Within r2SCAN, LuNb₃O₆ [R-3, #148] is found to have a ρ_calc of 6.38 g cm⁻³, an E_coh per atom of 6.92 eV per atom and a DOS at EF of 0.185 per eV per atom.

Li2FeF4 [C2] was studied in r2SCAN+U, where its ρ_calc equals 3.24 g cm⁻³ and its energy above the lowest-energy combination of other phases equals 49 meV atom⁻¹.

Within r2SCAN, TiGeO₄ [I4₁md, #109] is found to have a ρ_calc of 5.17 g cm⁻³, an energy above the lowest-energy combination of other phases of 50 meV atom⁻¹ and an E_coh per atom of 5.84 eV per atom.

Within r2SCAN, MnRuAs [P4/nmm, #129] is found to have a ρ_calc of 8.05 g cm⁻³, an E_coh per atom of 4.48 eV per atom and a DOS at EF of 0.443 per eV per atom.

Within r2SCAN, Na₂AgSbS₄ [I-4, #82] is found to have a ρ_calc of 3.12 g cm⁻³ and an energy above the lowest-energy combination of other phases of 25 meV atom⁻¹.

Within PBE, CuB6S2 [C2/m] (no spin) is found to have a ρ_calc of 3.28 g cm⁻³ and an E_coh per atom of 5.35 eV per atom.

Within HSE06, Eu2AlSiO6 [P4/mmm] is found to have a ρ_calc of 7.49 g cm⁻³.

Within r2SCAN, HfTi₂Ni₉ [R-3m, #166] is found to have a ρ_calc of 9.41 g cm⁻³, an energy above the lowest-energy combination of other phases of 11 meV atom⁻¹, an E_coh per atom of 5.27 eV per atom and a DOS at EF of 0.18 per eV per atom.

Within r2SCAN, KNaNb₂O₆ (potassium sodium niobate) [Imm2, #44] is found to have a ρ_calc of 4.48 g cm⁻³, an energy above the lowest-energy combination of other phases of 14 meV atom⁻¹ and an E_coh per atom of 5.93 eV per atom. Measurements on Na0.5K0.5NbO3 (alloy, Amm2) find a density of 4.46 g/cm³ (ceramic, hot pressed, 98.9% dense).

Bi₂Se₂S [R-3m, #166] was studied in r2SCAN+rVV10, where its ρ_calc equals 7.20 g cm⁻³, its energy above the lowest-energy combination of other phases equals -2 meV atom⁻¹ and its E_coh per atom equals 3.16 eV per atom.

PtGa [P6₃/mmc, #194] was studied in r2SCAN, where its ρ_calc equals 13.04 g cm⁻³, its energy above the lowest-energy combination of other phases equals -72 meV atom⁻¹, its E_coh per atom equals 4.97 eV per atom and its DOS at EF equals 0.23 per eV per atom.

CaHBO₃ [P2₁, #4] was studied in r2SCAN, where its ρ_calc equals 2.58 g cm⁻³, its energy above the lowest-energy combination of other phases equals 8 meV atom⁻¹ and its E_coh per atom equals 5.76 eV per atom.

Within r2SCAN+rVV10, Rb2NiCl6 [Fm-3m] is found to have a ρ_calc of 3.26 g cm⁻³, an energy above the lowest-energy combination of other phases of -10 meV atom⁻¹ and an E_coh per atom of 3.11 eV per atom.

Within r2SCAN+D4, MoSI [F-43m, #216] is found to have a ρ_calc of 6.01 g cm⁻³ and an energy above the lowest-energy combination of other phases of -20 meV atom⁻¹.

Within r2SCAN, GdNi₁₂B₆ [R-3m, #166] is found to have a ρ_calc of 8.18 g cm⁻³, an energy above the lowest-energy combination of other phases of -47 meV atom⁻¹, an E_coh per atom of 5.50 eV per atom and a DOS at EF of 0.47 per eV per atom.

Within r2SCAN, ordered Ba₀.₅Sr₀.₅F₂ [I4₁/amd, #141] is found to have a ρ_calc of 4.64 g cm⁻³, an energy above the lowest-energy combination of other phases of 14 meV atom⁻¹ and an E_coh per atom of 5.41 eV per atom.

Cs2Sr8S9 [R-3m] was studied in r2SCAN, where its ρ_calc equals 3.62 g cm⁻³, its energy above the lowest-energy combination of other phases equals 51 meV atom⁻¹ and its E_coh per atom equals 4.44 eV per atom.

Within r2SCAN+D4, B₄H₄S₆ [P1, #1] is found to have a ρ_calc of 1.61 g cm⁻³.

Within r2SCAN+rVV10, BeMnI [P-3m1, #164] is found to have a ρ_calc of 5.22 g cm⁻³, an energy above the lowest-energy combination of other phases of 390 meV atom⁻¹, an E_coh per atom of 3.07 eV per atom and a DOS at EF of 0.41 per eV per atom.

Within r2SCAN+rVV10, Ba₂GaO₃Cl [P4/nmm, #129] is found to have a ρ_calc of 5.82 g cm⁻³, an energy above the lowest-energy combination of other phases of 28 meV atom⁻¹ and an E_coh per atom of 5.22 eV per atom.

β-BaZn₂As₂ was studied in PBE, where its ρ_calc equals 5.92 g cm⁻³, its energy above the lowest-energy combination of other phases equals 30 meV atom⁻¹, its E_coh per atom equals 2.67 eV per atom and its DOS at EF equals 0.04 per eV per atom.

monoclinic sodium cobalt silicate was studied in r2SCAN+rVV10, where its ρ_calc equals 3.30 g cm⁻³, its energy above the lowest-energy combination of other phases equals 32 meV atom⁻¹ and its E_coh per atom equals 5.15 eV per atom.

Within PBE, YMn₄Al₈ [I4/mmm, #139] is found to have a ρ_calc of 4.44 g cm⁻³, an energy above the lowest-energy combination of other phases of -27 meV atom⁻¹, an E_coh per atom of 3.98 eV per atom and a DOS at EF of 0.37 per eV per atom.

Within r2SCAN, λ-tantalum pentoxide is found to have a ρ_calc of 8.51 g cm⁻³, an energy above the lowest-energy combination of other phases of 22 meV atom⁻¹ and an E_coh per atom of 7.37 eV per atom. When Ta2O5 (phase not stated) is measured, the density is 8.24 g/cm³ and the cohesive energy is 7.16 eV per atom (atomization enthalpy at 298 K, from measured heats, thermochemical cycle).